{"formula": "monoclinic C₆H₈O₄Zn", "sg": "P2/c", "xc": "r²SCAN+rVV10", "O 2p electron count per atom (filled states)": 4.8, "band center ε_2p − E_VBM of occupied O states [eV]": -3.00}
{"formula": "Sc2MgZr4", "sg": "Cmmm", "xc": "r2SCAN", "Sc 3d electron count per atom (filled states)": 1.8, "scandium 3d band centre (filled states only, Fermi level at zero) [eV]": -0.86, "Zr 4d electron count per atom (filled states)": 3.2, "zirconium 4d band centre (filled states only, Fermi level at zero) [eV]": -1.34}
{"formula": "monoclinic C₆H₁₃O₃P", "sg": "P2₁/m", "xc": "r²SCAN+rVV10", "O 2p electron count per atom (filled states)": 5.0, "band center ε_2p − E_VBM of occupied O states [eV]": -3.26}
{"formula": "tetragonal In₂Pt₂IrSc₅", "sg": "P4/mbm", "xc": "r2SCAN", "Sc 3d electron count per atom (filled states)": 1.8, "scandium 3d band centre (filled states only, Fermi level at zero) [eV]": -2.41, "Ir 5d electron count per atom (filled states)": 8.1, "iridium 5d band centre (filled states only, Fermi level at zero) [eV]": -2.99, "Pt 5d electron count per atom (filled states)": 9.0, "platinum 5d band centre (filled states only, Fermi level at zero) [eV]": -4.01}
{"formula": "monoclinic RuCu₃Tl₂F₁₂", "sg": "C2/m", "xc": "r²SCAN+U", "Tl 6s electron count per atom (filled states)": 1.9, "band center ε_6s − E_VBM of occupied Tl states [eV]": -3.87, "Tl 6p electron count per atom (filled states)": 0.3, "band center ε_6p − E_VBM of occupied Tl states [eV]": -4.53, "Cu 3d electron count per atom (filled states)": 9.1, "band center ε_3d − E_VBM of occupied Cu states [eV]": -4.36}
{"formula": "monoclinic K₂GeSi₆O₁₅", "sg": "Cc", "xc": "r2SCAN", "Si 3p electron count per atom (filled states)": 0.9, "band center ε_3p − E_VBM of occupied Si states [eV]": -4.87, "O 2p electron count per atom (filled states)": 5.2, "band center ε_2p − E_VBM of occupied O states [eV]": -2.92}
{"formula": "tetragonal Ni₂Ca₅Sb", "sg": "I4/mcm", "xc": "r2SCAN", "Ni 3d electron count per atom (filled states)": 9.1, "nickel 3d band centre (filled states only, Fermi level at zero) [eV]": -1.42, "Sb 5s electron count per atom (filled states)": 1.8, "antimony 5s band centre (filled states only, Fermi level at zero) [eV]": -9.49, "Sb 5p electron count per atom (filled states)": 4.9, "antimony 5p band centre (filled states only, Fermi level at zero) [eV]": -2.67}
{"formula": "orthorhombic Sn₅InLa₂", "sg": "Pbam", "xc": "r2SCAN", "La 5d electron count per atom (filled states)": 2.4, "lanthanum 5d band centre (filled states only, Fermi level at zero) [eV]": -2.85, "La 4f electron count per atom (filled states)": 0.2, "lanthanum 4f band centre (filled states only, Fermi level at zero) [eV]": -1.25, "In 5s electron count per atom (filled states)": 1.3, "indium 5s band centre (filled states only, Fermi level at zero) [eV]": -5.18}
{"formula": "orthorhombic ZrNpO₃", "sg": "Pmc2₁", "xc": "r²SCAN+U", "O 2p electron count per atom (filled states)": 4.8, "oxygen 2p band centre (filled states only, Fermi level at zero) [eV]": -6.18}
{"formula": "rhombohedral MoMg₃O₆", "sg": "R3̄", "xc": "r2SCAN", "Mo 4d electron count per atom (filled states)": 3.3, "band center ε_4d − E_VBM of occupied Mo states [eV]": -4.38, "O 2p electron count per atom (filled states)": 5.1, "band center ε_2p − E_VBM of occupied O states [eV]": -2.06}
{"formula": "orthorhombic Y₉C₄OI₈", "sg": "Pmmn", "xc": "r²SCAN+rVV10", "I 5p electron count per atom (filled states)": 5.3, "iodine 5p band centre (filled states only, Fermi level at zero) [eV]": -3.99}
{"formula": "triclinic Re₂CuO₈", "sg": "P1̄", "xc": "r²SCAN+U+rVV10", "Cu 3d electron count per atom (filled states)": 9.1, "band center ε_3d − E_VBM of occupied Cu states [eV]": -3.11, "Re 5d electron count per atom (filled states)": 3.9, "band center ε_5d − E_VBM of occupied Re states [eV]": -4.60, "O 2p electron count per atom (filled states)": 4.7, "band center ε_2p − E_VBM of occupied O states [eV]": -2.52}
{"formula": "cubic Mn₃Ge", "sg": "Pm3̄n", "xc": "r2SCAN", "Mn 3d electron count per atom (filled states)": 5.7, "manganese 3d band centre (filled states only, Fermi level at zero) [eV]": -2.85, "Ge 4s electron count per atom (filled states)": 1.5, "germanium 4s band centre (filled states only, Fermi level at zero) [eV]": -9.67, "Ge 4p electron count per atom (filled states)": 3.6, "germanium 4p band centre (filled states only, Fermi level at zero) [eV]": -3.95}
{"formula": "trigonal Na₁₂Cs₂S₇", "sg": "P3̄", "xc": "r2SCAN", "Cs 5p electron count per atom (filled states)": 5.9, "band center ε_5p − E_VBM of occupied Cs states [eV]": -8.55, "S 3p electron count per atom (filled states)": 5.4, "band center ε_3p − E_VBM of occupied S states [eV]": -1.28}
{"formula": "Y4SnSbTe2", "sg": "P2/m", "xc": "r²SCAN+rVV10", "Y 4d electron count per atom (filled states)": 2.0, "yttrium 4d band centre (filled states only, Fermi level at zero) [eV]": -3.02, "Sn 5s electron count per atom (filled states)": 1.4, "tin 5s band centre (filled states only, Fermi level at zero) [eV]": -7.55, "Sn 5p electron count per atom (filled states)": 3.3, "tin 5p band centre (filled states only, Fermi level at zero) [eV]": -1.87}
{"formula": "tetragonal InAu₂Zr₂", "sg": "P4/mbm", "xc": "r2SCAN", "Zr 4d electron count per atom (filled states)": 3.1, "zirconium 4d band centre (filled states only, Fermi level at zero) [eV]": -2.47, "Au 5d electron count per atom (filled states)": 9.5, "gold 5d band centre (filled states only, Fermi level at zero) [eV]": -5.70, "In 5s electron count per atom (filled states)": 1.2, "indium 5s band centre (filled states only, Fermi level at zero) [eV]": -6.25}